formula	space group	case	functional	remark	result
SiH3CH3(ads) → SiH2CH3(ads) + H(ads) on MoSi2(112) (tetragonal, Si termination, F precoverage 16.9 nm⁻²)	-	slab area 1.24 × 10⁻¹⁴ cm² per cell	harmonic transition-state theory on RPBE//rev-vdW-DF2	the surface itself rearranges; the layer rearranges into a higher form than its reference, and a lower one may exist; an adsorbed state may be short-lived; the layer has a lower arrangement that the search missed; may include a further rebuilding of the surface; only an estimate, as no saddle converged	lg(k_rev/s⁻¹) at 300 °C, site-normalised, unit coverages 6.0
amorphous In-Zn oxide (In:Zn = 1:5)	-	Zn atom (bonded to 3 O and 1 H; to 4 O without the defect; 1.67 Å from the defect) at an O vacancy holding two H (charge 0; as two H on metals; the missing O was bonded to 4 Zn; nearest metals Zn at 1.9 Å, Zn at 1.9 Å, Zn at 2.3 Å, Zn at 2.4 Å and Zn at 3.1 Å)	LAK on r²SCAN geometries	such values missed their lab check; a learned potential made the glass	zinc-67 quadrupolar coupling C_Q 24.3 MHz
a-InGaZnO4 (6.9 OH/nm²)	-	band of the Si-C stretch of CH3 bonded to Si (mixed with the rock of CH3 bonded to Si; 2 modes per cell) at the reacting site after the step O-H* + O-SiMe2(NMe2)* → (O)2SiMe2* + HNMe2 (earlier: SiMe2(NMe2)2 binds at O-H and loses NMe2 as HNMe2), computational cell 1.2 nm² in area	PBEsol	not checked against measurements; one small patch, and a learned potential made the glass; the product may have lower forms; rough, from few k-points	integrated IR absorption intensity per cell, summed over both in-plane polarisations 11 km/mol
borosilicate glass with four B to 15 Si (modelled as Si30B8O72)	-	one N2 molecule, at one cell's bottleneck, in a ring of 8 Si, 2 B and 10 O atoms, centred 1.86 Å from the nearest atom of the undisturbed glass, closest contact N to O 2.54 Å	r²SCAN on r²SCAN+rVV10 geometries	not checked against measurements; the glass is a bond-switching model	activation energy for permeation, from the gas phase to the top of the easiest path through the glass 1.34 eV; migration barrier from the lowest-energy site to the highest saddle point on the most favorable path through the glass 1.42 eV
threefold-coordinated Ga with a dangling bond, bonded to two As and one O, near the interface of Al2O3 on the cation-terminated In0.5Ga0.5As(001) surface	-	0.5 Å into the In0.5Ga0.5As from interface 2, the lower cation-terminated (001) face of In0.5Ga0.5As against Al2O3, total charge 0, reaction: Ga-H → bare Ga + H on a nearby anion	RPBE	one path at one site in one model; not checked against measurements	Ea,fwd 0.88 eV
hydroxylated monoclinic HfO2(-111), with 2.3 terminal OH and 2.3 bridging OH per nm²	-	Si atom (bonded to 2 C and Cl, and to O of the surface) of intact adsorbed SiMe2Cl2, coverage 0.76 per nm²	r²SCAN+rVV10	partly dissociated, with a bond stretched by over 18%; at best metastable, as a reacted form is lower	shortest Si–C bond 1.85 Å; Si-C bond length (max) 1.87 Å; r(Si-Cl) 2.21 Å; r(Si_ads–O_surf) 1.71 Å; vertical distance above the highest heavy atom of the adsorbate-free surface 1.6 Å
amorphous indium-gallium oxide (1:5 In:Ga)	-	O atom (neighbours Ga at 1.85 Å (which has 3 O), Ga at 1.92 Å (4 O), Ga at 2.05 Å (5 O); 2.36 Å from the defect) at an O vacancy holding one H (charge +1; as H on metal; the missing O was bonded to 3 Ga; nearest metals Ga at 1.7 Å, Ga at 2.1 Å, Ga at 2.2 Å, Ga at 3.4 Å and Ga at 3.6 Å)	HSE06 ΔSCF on r²SCAN geometries	not checked against measurements; a learned potential made the glass; the structure isn't a minimum in HSE06; without the cell's charged background, about 0.2 eV higher per unit of positive charge	ΔBE(O 1s) relative to the O mean in the defect-free film 0.36 eV
Si(110), with one H on each top Si atom	-	etch step (*Si)(*SiH)2SiH + H2O(g) + NH3(g) → (*Si)(*SiH)2Si(OH) + H2(g) + NH3(g) (H2O replacing H, with NH3 as the proton's relay), 1.25 nm² cell	HSE06-D3(BJ)//r²SCAN+rVV10	its k-points omit Γ, so the gap may be too wide	theoretical pre-reaction bandgap of the thin slab with surface states 2.51 eV; HOMO level of the slab before the etch step (E_vac = 0) -5.54 eV; lowest unoccupied level of the slab relative to the vacuum level before reaction -3.03 eV; theoretical electronic band gap of the thin slab in the transition structure, with surface states included 2.38 eV; theoretical electronic gap of the thin product slab (surface states included, no gas-phase products present) 2.50 eV; E_HOMO − E_vac of the slab (after the step, any gaseous product desorbed) -5.61 eV
gaseous CoCp(CO)(thf)	-	name: carbonyl(cyclopentadienyl)(tetrahydrofuran)cobalt	binary-encounter-Bethe (BEB) theory on G0W0 levels//ωB97X-D3(BJ)	not checked against measurements; a ground state's spin is unsure	electron-impact TICS at 50 eV 29.9 Å²; electron-impact TICS at 70 eV 32.3 Å²; electron-impact TICS at 100 eV 32.1 Å²; electron-impact TICS at 200 eV 26.7 Å²; electron-impact TICS at 500 eV 16.4 Å²; electron-impact TICS at 1000 eV 10.1 Å²
substrate-free Hf0.5Zr0.5O2 film with a thickness of 3 cation layers, cut parallel to the (001) plane of the polar Pca21 crystal	-	polar axis along c, alternating Hf and Zr planes, 2 H2O adsorbed on each surface and 1 H⁺ transferred from the positive to the negative surface per 26 Å² cell	one-shot HSE06 on r²SCAN+rVV10 orbitals and geometries	not checked against measurements; the bare film is only metastable	total adsorption energy E_ads of H2O per cell, referenced to the clean film (negative = exothermic) -7.453 eV
4 layers of GaSe stacked AbbA CaaC AbbA BaaB (anion sites in capitals)	-	atomic planes listed from the bottom, A/B/C for anions and a/b/c for cations	HSE06 on r²SCAN+rVV10 geometries	not checked against measurements	vacuum-aligned VBM (top-side vacuum, at fractional distance 0.08 from Γ to M) -5.736 eV; layer-projected weight of the valence band maximum (VBM) on layer 1 from the bottom 14 %; layer-projected weight of the valence band maximum (VBM) on layer 2 from the bottom 36 %; layer-projected weight of the valence band maximum (VBM) on layer 3 from the bottom 36 %; layer-projected weight of the valence band maximum (VBM) on layer 4 from the bottom 13 %; Γ-point CB edge position vs. top vacuum level -3.607 eV
the reaction Nb(CH3)3Cl2* + Si* → Nb(CH3)3Cl* + SiCl* on Si-terminated NbSi2(10-12) precovered with 13.7 Si per nm²	-	1.53 nm² cell	harmonic transition-state theory on r²SCAN+rVV10//rev-vdW-DF2	the same calculation in rev-vdW-DF2 missed its lab check on clean surfaces' barriers; an adsorbed state may be short-lived; a ligand has nearly left the adsorbed molecule; the surface itself rearranges; the layer has a lower arrangement that the search missed; may be too fast, as any rise to the separated fragments isn't counted	log10(kf/s⁻¹) at 200 °C, per site at unit coverages 2.5; log10(kf/s⁻¹) at 300 °C, per site at unit coverages 4.2; log10(kf/s⁻¹) at 400 °C, per site at unit coverages 5.4
rutile MgF2	P42/mnm, No. 136	point defect W_i, Δμi = 0 for all elements, relative to the elemental phases	HSE06	a lower state may be missing; an unsure finite-size correction; a hybrid suits this metal reservoir poorly; not checked against measurements	defect formation energy at the valence band maximum (q = +5) -11.13 eV
H_i near the interface of Al0.5Ga0.5N grown pseudomorphically on GaN(0001)	-	6.3 Å into Al0.5Ga0.5N from interface 1, Ga-face (0001) GaN against Al0.5Ga0.5N, bonded to 1 Ga + 1 N at charge +1 and to 2 Al + 1 Ga at charge -1	HISS	one site in one model; the H stays a proton, with its electrons on the stack's own atoms; its depth differs with its charge; the same calculation in HSE06 missed its lab check	effective U for charge state 0 -1.79 eV
amorphous Al2O3 bearing 7.2 fluorine atoms per square nanometer	-	Pt atom (bonded to 8 C) of intact adsorbed Pt(MeCp)Me3, adsorption density 0.90 nm⁻²	HSE06 ΔSCF on r²SCAN+rVV10 geometries	not checked against measurements; one small patch, and a learned potential made the glass; the surface is metastable, as it has a lower form; less sure for a transition metal in a compound	core-level Pt 4f7/2 binding-energy shift (relative to Pt bonded to 8 C in gaseous Pt(MeCp)Me3) 0.82 eV
one S atom on free-standing monolayer h-BN with a vacancy cluster of one B and its three nearest neighbours	-	-	r²SCAN+rVV10	bonds of the sheet break open; only between two bound sites, not for getting free; leaving the opening costs more	zero-point energy correction to the permeation barrier from the adsorption site 0.00 eV
α-cristobalite SiO2(101) with 4.9 single silanols per nm²	-	band of the Si-O stretch of OH bonded to Si (mixed with the bend of OH bonded to Si; motion of the slab's own bonds; the higher in wavenumber of 2 such; 4 modes per cell), 1.6 nm² cell	PBEsol	such values missed their lab check in r2SCAN+rVV10	intensity-weighted ⟨ν̃_harm⟩ 947 cm⁻¹
HfSiO4	I41/amd	interstitial Ni, in the growth that favours it most, with chemical potentials relative to the elements of 0 eV for Ni	r²SCAN with HSE06 band edges	a lower state may be missing; not checked against measurements	defect formation energy at the valence band maximum (q = +2) -3.45 eV; defect formation energy at the valence band maximum (q = +1) -0.09 eV; defect formation energy at the valence band maximum (q = 0) 4.45 eV; defect formation energy at the valence band maximum (q = -1) 10.73 eV; defect formation energy at the valence band maximum (q = -2) 16.21 eV; defect formation energy at the valence band maximum (q = -3) 23.09 eV
Ta(CH3)3Cl–Cl bond-breaking step Ta(CH3)3Cl2* → Ta(CH3)3Cl* + Cl* on Al-terminated Al3Ta(110) with 3.6 CH3CH(CH2)CH3 nm⁻² preadsorbed	-	slab area 1.4 × 10⁻¹⁴ cm² per cell	harmonic transition-state theory on optB88-vdW//rev-vdW-DF2	the same calculation in rev-vdW-DF2 missed its lab check on clean surfaces' barriers; the barrier may be too high, as the path starts above the reactants' lowest state; the saddle has no imaginary mode on a rigid slab; the layer rearranges into a higher form than its reference, and a lower one may exist; may be too fast, as any rise to the separated fragments isn't counted	log10(kf/s⁻¹) at 200 °C 3.2; log10(kf/s⁻¹) at 300 °C 4.9; log10(kf/s⁻¹) at 400 °C 6.2; log10 of the reactive sticking probability at 300 °C, assuming no blocking by the layer -6.9
MeCp adsorbed on Rh(100)	-	-	rev-vdW-DF2	this method missed its lab check	reaction energy of formation from gaseous CH4 and gaseous H2 3.60 eV
CH3CH2I(ads) on Ru(0001) at a preadsorbed p-cymene coverage of 0.6 nm⁻²	-	1.59 nm² cell, cymene: p-cymene	r²SCAN+rVV10//rev-vdW-DF2	the same calculation in rev-vdW-DF2 missed its lab check on clean surfaces	surface binding energy of the adsorbate, Eb (negative if bound) -1.52 eV
amorphous indium-zinc oxide (2:1 In:Zn)	-	O atom (bonded to 1 In and 3 Zn; 2.71 Å from the defect) at an O vacancy holding two H (charge 0; as two H on metals; the missing O was bonded to 1 In and 2 Zn; nearest metals Zn at 2.0 Å, In at 2.1 Å, Zn at 2.3 Å, In at 3.4 Å and In at 3.4 Å)	LAK on r²SCAN geometries	such values missed their lab check; a learned potential made the glass	C_Q (e²qQ/h) of ¹⁷O -1.36 MHz
Ag interstitial in a-Ta2O5	-	charge state q = -1, electron chemical potential at midgap, average over the cells' most stable sites	r2SCAN	not checked against measurements; a learned potential made the glass; the glass settled further in some cells; charge or spin leaves the guest in some cells	E_sol (ref. bulk Ag) 3.50 eV; solution energy (atomic Ag reference) 0.62 eV
amorphous Ga-Zn oxide (Ga:Zn = 1:5)	-	O atom (bonded to 1 Ga and 3 Zn; 3.60 Å from the defect) at an O vacancy holding one H (charge -1; as H on metal; the missing O was bonded to 4 Zn; nearest metals Zn at 1.6 Å, Zn at 1.8 Å, Zn at 2.1 Å, Zn at 2.3 Å and Zn at 3.1 Å)	r2SCAN	such values missed their lab check; a learned potential made the glass; it may ionize in a larger cell; metals trap two of the electrons, and in HSE06 such forms are almost never as stable as charge +1	C_Q (e²qQ/h) of ¹⁷O 3.71 MHz; quadrupolar asymmetry 0.30
Fe_6 on clean GaN(10-10)	-	lowest-energy structure found, unreacted with the surface	rev-vdW-DF2	the same calculation in r2SCAN+rVV10 missed its lab check; a larger cell may hold a lower, longer shape; rests on an intact structure that is metastable against reacting with the surface; the flat form isn't level	fragmentation energy into adsorbed clusters of 4 and 2 atoms 1.38 eV
β-Si3N4(0001) with NH2 and NH coverages of 6.0 and 6.0 nm⁻²	-	band of the twist of NH2 bonded to Hf and Si (mixed with the wag of NH2 bonded to Hf and Si; 2 modes per cell) at the reacting site before the step N-HfCl3* + N2H4 → N-HfCl2(NHNH2)* + HCl (earlier: HfCl4 binds at N-H and loses Cl as HCl), computational cell 1.5 nm² in area	r²SCAN+rVV10	not checked against measurements	IR intensity per cell with the field normal to the surface 16 km/mol
the aqueous cleavage of the Si-N bond of Si(NH2)2(OH)-NHSiH3 (a cluster model of silicon nitride) by acetic acid	-	3 further explicit waters, etchant at 1 mol/L, associative path	ωB97M-V/C-PCM//B3LYP-D4	this method missed its lab check; probably overstates the barrier, as another protonated group would leave first; ωB97M-V's Si-N barriers are far below those from measured etch rates	per-bond log10 TST rate (rate in s⁻¹) for 1 M etchant at T = 25 °C 1.7
W(001)/o-Hf0.5Zr0.5O2/W(001) capacitor	-	interstitial H (1.5 Å into the orthorhombic Hf0.5Zr0.5O2 from the electrode's outer plane that the polarization points away from; nearest its centre are H at 0.0 Å, W at 1.8 Å and Zr at 2.1 Å) in a stack	PBEsol on r²SCAN geometries	atoms' shifts narrowly missed their lab check; one small model of the interface	initial-state contribution to the defect-induced O 1s binding-energy shift of an atom 3.5 Å from the defect's center 0.04 eV; initial-state contribution to the defect-induced W 4f binding-energy shift of an atom 3.6 Å from the defect's center 0.01 eV; initial-state contribution to the defect-induced Zr 3d binding-energy shift of an atom 3.8 Å from the defect's center 0.01 eV; initial-state contribution to the defect-induced W 4f binding-energy shift of an atom 4.0 Å from the defect's center 0.02 eV
oxidation of the Ge-Ge bond of cluster-model germanium, Ge(GeH3)3-GeH3, by H2O2 with added HF in water	-	3 extra explicit H2O, preassociated etchant at 1 mol/L, concerted oxidation	LC-ωPBE-D3(BJ)/SMD//B3LYP-D4	this method missed its lab check; the change with temperature is unreliable; B3LYP-D4 and ωB97M-V disagree, so the saddle may be misplaced; ωB97M-V's barriers for Ge and SiGe are far above those from measured etch rates	log10(k_Eyring/s⁻¹) per bond at 80 °C with 1 mol/L pre-associated etchant -17.1
TiTaN2	I41/amd, No. 141	point defect Cr_Ta, atomically ordered alloy	optB86b-vdW on r²SCAN geometries	not checked against measurements	solution energy of Cr relative to bulk Cr and bulk Ta 1.36 eV
aqueous conversion of [TeO2(C2H4NO2)2(OH)]⁻ (distorted octahedral, singlet, ligand bound by 2 amine N and 1 carboxyl O) to [TeO2(C2H4NO2)(C2H5NO2)(OH)2]⁻ (octahedral, singlet, ligand bound by 1 amine N and 1 carboxyl O, protonated at amine N)	-	balanced by liquid water; ligand, in any protonation state: glycinate	LC-ωPBE-D3(BJ)/SMD//B3LYP-D4 with no outer waters	not checked against measurements	ΔG° at 25 °C 9.1 kJ mol⁻¹
polar orthorhombic HfO2 (space group 29) with cation-site Na at 6.25% and compensating O vacancies on 4.69% of the O sublattice	-	zero external stress, random alloy modelled by one Hf30Na2O61 SQS	HSE06	not checked against measurements; the polar phase is strongly distorted	average high-frequency dielectric constant ε∞ 4.24